interfacial Ga in the Mo(110)/Si3N4(0001) coincidence interface (beta polymorph of Si3N4), ground-state solute site, one solute per 1.05 nm² of interface, lattice-matched at 15:2 surface cells with a 19.5° twist, Si3N4 strained by 3.6% and 1.5% by r²SCAN (remark: an idealized interface, with no sites tried inside the Si3N4) → shortest Ga-Mo distance from the solute 2.62 angstrom, shortest Ga-N distance from the solute 3.07 angstrom, shortest Ga-Si distance from the solute 3.35 angstrom, Bader partial charge of the Ga impurity atom -0.13 e, Voronoi polyhedral volume of the Ga solute atom 17.8 Å3